Calculated properties

NbMoS$_{3}$Se (P3m1, #156), point defect Br$_{S}$ (site 3 of 3), site fraction 1/12 | PBE+D3(BJ) | electronic density of states near the Fermi level (within about 0.4 eV) 0.282 states/eV per atom
InGaZnO$_{4}$ (Imma, #74), point defect Zn$_{In}^{0}$, 28-atom cell, chemical potentials of the pure elements | DFT-PBEsol | defect formation energy 1.88 eV
GaAlNP (P3m1, #156) | DFT-PBEsol (remark: doubtful) | elastic tensor component C$_{44}$ 48.94 GPa | Poisson's ratio ν$_{H}$ in the Hill approximation 0.288 | Vickers hardness H$_{V}$ from an empirical formula 8.234 GPa | longitudinal wave speed c$_{L}$ in a polycrystal 6.925 km/s | speed of sound (shear waves, polycrystal) 3.780 km/s | Debye temperature derived from elastic moduli 504.4 K
Sb$_{4}$S$_{3}$Te$_{3}$ (P2$_{1}$/m, #11) | PBE+D3(BJ) | cell volume per atom 27.9 Å³/atom
Rh2O3(II)-type In$_{2}$O$_{3}$ (010), slab thickness = 5.5 Å | DFT-PBEsol | γ$_{surf}$ 1.35 J m⁻²
AlB$_{3}$N$_{3}$P (010) (Cm, #8), slab thickness = 5.6 Å | HSE06@PBE | ionisation energy 6.13 eV
TaNbN2 (P-6m2), neutral Ta vacancy, 36-atom cell, from the pure elements | PET-MAD-S 1.6 (machine-learned potential) | defect formation energy 0.95 eV
PbTe, (010)-oriented slab, film thickness ~8 Å | WC | ionisation energy 4.73 eV